First-principles data

formula, symmetry, functional, remark, result, expt.
Ga8Pa3Tc3, Immm, r2SCAN meta-GGA, the magnetic order is undecided, magnetic moment 0.06 μB/atom, -
chalcopyrite As2SnZn, -, r2SCAN+rVV10, -, calculated Kane energy of the transition across the least direct gap 14.51 eV, -
As6Re3Sn, Cmce, r2SCAN+rVV10, -, static dielectric constant 32.2, -
ClNaO3, P213, "r2SCAN, of the electrons alone, at long wavelengths", -, refractive index 1.525; birefringence 0.000, "refractive index = 1.5151 (G0_3, at 589 nm)"
INZr, I-4m2, r2SCAN+rVV10, without LO-TO splitting, highest zone-center phonon 645 cm-1, -
AgB4Li2Mo, P-6m2, r2SCAN+rVV10, -, calculated band gap 0.00 eV, -
double perovskite Ba2CdO6W, -, r2SCAN meta-GGA, -, electron effective mass 1.87 m_e, -
B2 RhAl, Pm-3m, r2SCAN meta-GGA, -, magnetic moment 0.00 μB/atom, -
Cu3Se4V, Pmn21, r2SCAN meta-GGA, -, magnetic moment 0.00 μB/atom, -
YNi5, P6/mmm, r2SCAN meta-GGA, -, magnetic moment 0.32 μB/atom, -
Ir2Li7Pb, Cmmm, r2SCAN meta-GGA, -, formation energy -0.23 eV/atom, -
Cd3MgSe4, I-42m, rev-vdW-DF2, -, volume 28.4 Å³/atom, -